DFT results

Compound & Symmetry & System & Theory & E_strained − E_unstrained [meV per atom] & Average in-plane stress (σ_xx + σ_yy)/2 (tensile > 0) [GPa] \\
\hline
trigonal Ta2Cr3C2N3 & P3m1, no. 156 & biaxially strained by -2.25% in the (0001) plane, cell otherwise fixed & PET-OMAD-S (machine-learned potential) & 22.97 & -18.72 \\
orthorhombic Li3Ag2Cu & Amm2, no. 38 & under biaxial strain of -3% in the (001) plane & MACE-MPA-0 (machine-learned potential) & 6.359 & -2.242 \\